{"formula": "single W atom on S-deficient freestanding monolayer 1H-MoS2, two neighbouring S atoms removed from the top surface", "case": "deposited from above, final relaxed position", "xc": "r2SCAN+rVV10", "Bader charge of W [e]": 0.53, "μ_W (Hirshfeld) [Bohr magnetons]": 0.07, "net spin magnetization [Bohr magnetons]": 0, "shortest W-Mo distance [Å]": 2.36, "shortest W-S distance [Å]": 2.42}
{"formula": "the gas-phase dissociation ZnH(CF3) → ZnH + CF3", "xc": "B2GP-PLYP-D3(BJ)//ωB97X-D3(BJ)", "remark": "not checked against measurements", "bond strength (BDE, 0 K) [eV]": 3.10}
{"formula": "otherwise H-covered Si(110)", "case": "gain peak (mostly the Si-H stretch of SiH bonded to three Si) in the infrared difference spectrum (after less before, reacting groups only, field normal to the surface, 20 cm-1 line width) of the step SbH3(g) → SbH2* + H* (at two bonded surface atoms (bare Si and bare Si)), 1.3 nm² cell", "xc": "r2SCAN+rVV10", "remark": "not checked against measurements; this method's intensities are noisy on Si and Ge, and weak ones by twofold or more; the product may have lower forms", "increase in infrared intensity per cell (equivalent single line of the same height) [km/mol]": 12}
{"formula": "SiO2(101) (α-cristobalite, single SiOH: 4.9 nm⁻²)", "case": "Hf atom (bonded to 4 Cl, and to 2 O of the surface) of intact adsorbed HfCl4, areal coverage of 0.61 per square nanometer", "xc": "r2SCAN ΔSCF on r2SCAN+rVV10 geometries", "remark": "its lab check passed, but had no case like this; its calibration, in a metal, may not carry over; less sure for a transition metal in a compound", "Hf 4f7/2 XPS peak position on a binding-energy scale zeroed at the adsorbate-free surface's vacuum level and calibrated with one measured line [eV]": 23.47}
{"formula": "wurtzite AlN with Zn on 16.7% of the cation sites and Zr on 16.7% of the cation sites", "case": "stress-free, one quasi-random Al32Zn8Zr8N48 cell, lowest unconstrained path found for polarization reversal in 48 formula units", "xc": "r2SCAN", "remark": "not checked against measurements", "ferroelectric switching barrier [meV per formula unit]": 69.8}
{"formula": "zinc monoxide (ZnO)", "sg": "P6_3mc, #186", "case": "WZ, [0001] tension, other σij = 0", "xc": "r2SCAN", "transverse strain ε_[2-1-10] under an applied tensile strain of 1% [%]": -0.3, "transverse strain ε_[2-1-10] under an applied tensile strain of 2.5% [%]": -0.8, "transverse strain ε_[2-1-10] under an applied tensile strain of 5% [%]": -1.6, "transverse strain ε_[2-1-10] under an applied tensile strain of 7.5% [%]": -2.3, "transverse strain ε_[2-1-10] under an applied tensile strain of 10% [%]": -2.9, "transverse strain ε_[2-1-10] under an applied tensile strain of 12.5% [%]": -3.4}
{"formula": "bare Mo(110)", "case": "ordered monolayer of the carboxylic acid C13H23F3O2 (R-COOH → RCOO* + ½ H2, R = 12,12,12-trifluorododecyl), 4.09 molecules per nm², 2 per cell", "xc": "optB88-vdW on rev-vdW-DF2 geometries", "remark": "this kind of calculation missed its lab check; such changes were mostly too negative; noisy by about 0.05 eV; a carboxylate has bent over, and binds through its carbon too", "work function shift relative to the uncoated surface [eV]": 0.45}
{"formula": "the Σ5 (110)/(7-10)[001] asymmetric tilt grain boundary in fcc Al", "xc": "r2SCAN", "remark": "not checked against measurements", "ideal work of separation referenced to relaxed pristine surfaces [J/m2]": 1.54, "ideal brittle fracture energy of the perfect lattice on the GB planes [J/m2]": 2.24}
{"formula": "amorphous In-Zn oxide (In:Zn = 5:1)", "case": "In atom (bonded to 5 O; to 6 O without the defect; 2.85 Å from the defect) at an O vacancy holding one H (charge +1; as H on metal; the missing O was bonded to 4 In and 1 Zn; nearest metals Zn at 1.9 Å, In at 2.4 Å, In at 2.6 Å, In at 2.8 Å and In at 2.8 Å)", "xc": "r2SCAN", "remark": "not checked against measurements; a learned potential made the glass; without the cell's charged background, about 0.2 eV higher per unit of positive charge; with the core hole its sign may differ", "initial-state In 1s binding energy relative to the average for indium in the defect-free film [eV]": 0.65, "initial-state In 1s core-level shift (CLS) from the same atom's binding energy in the pristine structure [eV]": 0.55}
{"formula": "amorphous Si3N4 with surface densities of 4.3 NH2 and 4.3 NH per nm²", "case": "reaction [C5H7O2]* + MoO2Br2 → Br* + [C5H7O2]MoO2Br at a full inhibitor layer of acetylacetone (enol) (bound by Hacac + NH2* → C5H7O2* + NH3; 3.4 per nm²), 1.16 nm² slab cell, gas phase at 10 Pa", "xc": "transition-state theory on r2SCAN+rVV10", "remark": "not checked against measurements; a higher saddle may lie on the way; its edge-sharing tetrahedra may be unusually reactive; one patch of a glass that a learned potential made; the slab has a lower form; with estimated vibrations", "base-10 logarithm of the per-site net rate in s⁻¹ at 250 °C, assuming no competing reactions": -24.6, "base-10 logarithm of the per-site net rate in s⁻¹ at 400 °C, assuming no competing reactions": -19.2, "base-10 logarithm of the per-site net rate in s⁻¹ at 550 °C, assuming no competing reactions": -15.7}
{"formula": "the aqueous cleavage of the Si-N bond of Si(OPO(OH)2)(OH)2-NHSiH3 (a cluster model of nitride in phosphoric acid) by HF2⁻", "case": "3 further explicit waters, etchant at 1 mol/L, associative path", "xc": "LC-ωPBE-D3(BJ)/SMD//B3LYP-D4", "remark": "this method missed its lab check; ωB97M-V's Si-N barriers are far below those from measured etch rates", "overall free-energy barrier ΔG‡ (25 °C, largest climb from the reactants or any earlier minimum) [kJ mol⁻¹]": 26.7, "log10 of the Eyring rate constant per bond (s⁻¹) at 25 °C and 1 M etchant": 8.1}
{"formula": "6-atom titanium nucleus on the surface of monolayer MoS2", "case": "lowest-lying isomer found, unreacted with the support", "xc": "r2SCAN+rVV10", "remark": "this method missed its lab check; rests on an intact structure that is metastable against reacting with the surface", "island binding energy per atom with respect to well-separated adatoms (> 0 if bound) [eV]": 1.17, "single-atom removal energy, referenced to an isolated adatom on the surface [eV]": 1.47, "excess energy per atom relative to the bulk metal [eV]": 1.28, "cohesive energy per atom of the adsorbed cluster, including its bonding to the surface, vs. free atoms (positive = bound) [eV]": 3.59, "splitting energy into 4-atom + 2-atom adsorbed clusters [eV]": 1.95, "splitting energy into 3-atom + 3-atom adsorbed clusters [eV]": 0.38}
{"formula": "the reaction H2O2* → 2 OH* on Rh(111)", "xc": "harmonic transition-state theory on optB88-vdW//rev-vdW-DF2", "remark": "the same calculation in rev-vdW-DF2 missed its lab check on barriers; the saddle is mainly another motion than the bond's breaking", "log10(kf/s⁻¹) at 200 °C": 12.0, "log10(kf/s⁻¹) at 300 °C": 12.1, "log10(kf/s⁻¹) at 400 °C": 12.1, "log10 kb (s⁻¹ per site, unit coverages) at 300 °C": -11.9, "log10 of the reaction probability per gas-surface collision at 300 °C": 0.0}
{"formula": "organosilica glass (SiCOH) with equimolar CH3 and Si (model composition Si22C22O33H66)", "case": "one N2 molecule, deepest energy well in a single cell, centered 1.13 Å from the closest atom of the undisturbed matrix, with a closest contact of 2.70 Å between N and H", "xc": "r2SCAN+rVV10", "remark": "not checked against measurements; the glass is a bond-switching model", "binding energy of the dissolved species in the host (free gas as zero, negative if bound) [eV]": -0.21, "ZPE correction to E_sol [eV]": 0.03}
{"formula": "the gas-phase dissociative electron attachment e⁻ + SnF(NH2)2 → Sn(NH2)2 + F⁻", "xc": "r2SCAN-D4//ωB97X-D3(BJ)", "remark": "not checked against measurements", "thermodynamic energy threshold E_thr at 0 K [eV]": 0.07}
{"formula": "gas-phase abstraction Ru(EtCp)2 + H → Ru(cyclo[C(CH2CH2)CHCHCHCH])(EtCp) + H2", "xc": "ωB97M-V//ωB97X-D3(BJ)", "Eckart tunnelling correction κ for the highest-energy TS at 100 °C": 4, "Eckart tunnelling correction κ for the highest-energy TS at 200 °C": 2.3, "Eckart tunnelling correction κ for the highest-energy TS at 300 °C": 1.8, "Eckart tunnelling correction κ for the highest-energy TS at 400 °C": 1.5}